Calculated properties

R-3m PtCoO2(0001) on Pm-3m LaSn3(110), fit 3 was studied in r2SCAN+rVV10, where its work of separation per unit area equals 4.00 J m⁻², its minimum distance across the interface d_min equals 2.53 Å and its work function difference (PtCoO2 minus LaSn3) equals 1.37 eV.
Within r2SCAN+rVV10, W(110) in contact with Al-terminated Ti2AlN(0001) (211 MAX type) is found to have an interface separation energy of 4.84 J m⁻², an adhesion energy W_ad (capped at twice the metal's surface energy) of 4.84 J m⁻², a Young contact angle θ_Y of 76.3 ° and an equilibrium interface separation d_eq of 2.17 Å.
Within r2SCAN+rVV10, Cd(0001) in contact with La-terminated La2SiO5(010) (X1 oxyorthosilicate type) (remark: this method failed a lab check: a work of adhesion's change between two substrates) is found to have an interface separation energy of 0.600 J m⁻² and an adhesion energy W_ad (capped at twice the metal's surface energy) of 0.600 J m⁻².
Fd-3m LaPt2(111) on P63mc AlN(11-20) was studied in r2SCAN+rVV10 (remark: this method failed a lab check: work of separation), where its work of separation per unit area equals 2.37 J m⁻².
a rutile IrO2(100)/orthorhombic CaSc2O4(100) junction, lattice match 3 was studied in r2SCAN+rVV10 (remark: this method failed a lab check: work of separation), where its work of separation per unit area equals 1.50 J m⁻².
a cubic AgBr(100)/double perovskite Ca3WO6(001) junction was studied in r2SCAN+rVV10, where its work of separation per unit area equals 1.00 J m⁻², its minimum distance across the interface d_min equals 2.22 Å and its interface dipole Δ equals 1.73 eV.
Within r2SCAN+rVV10, a tetragonal Zr3GeO8(101)/monoclinic Ag2SiS3(001) junction is found to have a work of separation per unit area of 0.992 J m⁻², a minimum distance across the interface d_min of 2.19 Å and an interface dipole Δ of -0.978 eV.
I41/amd Mo2N(001) on I4/mmm SrO2(001) was studied in r2SCAN+rVV10 (remark: this method failed a lab check: work of separation), where its work of separation per unit area equals 4.23 J m⁻².